DFT results

Task: estimate the HSE06 hybrid DFT result for Li3ZnInGe2 in R3m, #160.
Answer: calculated least direct gap 0.40 eV